Calculated properties

BiThTe (Immm) by r2SCAN+rVV10 -> ρ_calc 9.35 g/cm3, ΔE vs. competing phases 26 meV atom⁻¹, cohesive energy 4.87 eV/atom, DOS at the Fermi level 0.15 per eV per atom
Cs2GeI4 (No. 139) by r2SCAN+rVV10 -> ρ_calc 4.36 g/cm3, cohesive energy 2.80 eV/atom
Au2InLi (No. 225) by r2SCAN -> ρ_calc 12.20 g/cm3, ΔE vs. competing phases 8 meV atom⁻¹, cohesive energy 3.14 eV/atom, DOS at the Fermi level 0.25 per eV per atom
YSc2Se3Cl3 (P2/c) by r2SCAN+rVV10 -> ρ_calc 3.73 g/cm3, ΔE vs. competing phases 28 meV atom⁻¹, cohesive energy 5.03 eV/atom